Calculated properties

According to rSCAN, Li2CdZnP2 in #160 ((0001) plane strained biaxially by +1%) has a calculated minimum vertical band gap of 1.443 eV.
At the HSE level, YPbPI2 in #187 (at 6 GPa) shows a calculated minimum vertical band gap of 0.760 eV.